{"formula": "amorphous InGaZnO4 with a low mass density of 5.53 g cm⁻³", "case": "In atom (bonded to 5 O; 3.78 Å from the defect) at an O vacancy (charge +2; the missing O was bonded to 2 Ga and 1 Zn; nearest metals Ga at 1.8 Å, Zn at 2.0 Å, Ga at 2.1 Å, Ga at 3.3 Å and Ga at 3.7 Å)", "xc": "LAK on r²SCAN geometries", "remark": "such values missed their lab check, which had only other elements; a learned potential made the glass", "QCC C_Q for In-115 [MHz]": 327}
{"formula": "Ir(acac)(CO)* dissociation on Ir(111) (forming Ir(CO)* + acac*)", "case": "acac: acetylacetonate", "xc": "harmonic transition-state theory on rev-vdW-DF2", "remark": "this method missed its lab check on barriers; the saddle has no imaginary mode on a rigid slab", "base-10 logarithm of the forward reaction rate constant in s⁻¹ at 200 °C": 4.7, "base-10 logarithm of the forward reaction rate constant in s⁻¹ at 300 °C": 6.0, "base-10 logarithm of the forward reaction rate constant in s⁻¹ at 400 °C": 7.0, "log10 of the reverse rate constant in s⁻¹ at 300 °C, per site at unit coverages": 9.9}
{"formula": "rutile (TiO2)", "case": "bismuth substitutional on titanium", "xc": "HSE06", "remark": "spin-orbit coupling matters here, and is left out; the host's gap is unsure; this method missed its lab check", "ε(+/−) − Ev [eV]": 1.99, "Ec − ε(+/−) [eV]": 1.42}
{"formula": "gaseous SnH3(SiH3)", "case": "name: trihydrido(silyl)tin", "xc": "ωB97M-V//ωB97X-D3(BJ)", "remark": "not checked against measurements", "vertical ionisation energy (VIE) [eV]": 10.13, "IE_ad [eV]": 9.13}